First-principles data

At the rev-vdW-DF2 level, additional Zn adatom on Ru(0001) already carrying 15.7 Zn atoms/nm² (1.59 nm² cell) shows a shortest bond between an Zn atom of the adsorbate and an Zn atom of the surface of 2.58 angstrom.
At the r2SCAN ΔSCF on HSE06 geometries level, an O atom (bonded to 2 Al at 1.72 to 1.76 Å with an angle of 139°; 5.2 Å from the defect's centre; 5.5 Å into the amorphous Al2O3 from the interface) at an O vacancy (charge 0; 3.0 Å into the amorphous Al2O3 from the interface) in a stack of amorphous ZrO2 on amorphous Al2O3 (remark: atoms' shifts narrowly missed their lab check; one small model of the interface) shows an O 1s BE shift vs. the same atom without the defect of 0.44 eV.